Computed values

* SiH3Cl adsorbed on Si-terminated PtSi(011) (axes b < a < c) with 17.7 Pt per nm² adsorbed beforehand, surface cell area 1.58 nm²: RPBE//rev-vdW-DF2 (remark: the same calculation in rev-vdW-DF2 missed its lab check on clean surfaces; an adsorbed state may be short-lived; it may split as it lands; it binds differently on the clean surface) change in adsorbate binding energy from the clean surface (positive = weakened, negative = strengthened) 0.02 eV
* surface reaction PtF6(ads) + Si(ads) → PtF5(ads) + SiF(ads) on Pt(111): harmonic transition-state theory on optB88-vdW//rev-vdW-DF2 (remark: the same calculation in rev-vdW-DF2 missed its lab check on barriers; the saddle is only one stage's, and another may be higher; a lower minimum lies just before the saddle; DFT didn't follow the whole path) log10 of the forward rate coefficient in s⁻¹ per surface site at 200 °C, for unit coverages of the reactants 13.0, log10 of the forward rate coefficient in s⁻¹ per surface site at 300 °C, for unit coverages of the reactants 13.1, log10 of the forward rate coefficient in s⁻¹ per surface site at 400 °C, for unit coverages of the reactants 13.1
* otherwise adsorbate-free Si(001)(2×1), band of the antisymmetric Ge-Si stretch of SiH bonded to two Ge and Si (mixed with the motion of the slab's own bonds; one mode per cell) at the reacting site after the step SiH2* → SiH* + H* (bridging neighbouring atoms of two dimers in one row (Ge and Ge)), cell area 2.4 nm²: DFT (PBEsol) (remark: the product may have lower forms) ω_harm 339 1/cm
* the reaction C2H5* → CH3CH* + H* on Si/Ti-terminated C54-TiSi2(131) (axes a < b < c): harmonic transition-state theory on rev-vdW-DF2 (remark: this method missed its lab check on barriers) lg(k_fwd/s⁻¹) at 200 °C 6.7, lg(k_fwd/s⁻¹) at 300 °C 7.8, lg(k_fwd/s⁻¹) at 400 °C 8.5, base-10 logarithm of the per-site reverse rate constant in s⁻¹ at 300 °C and unit coverages 5.7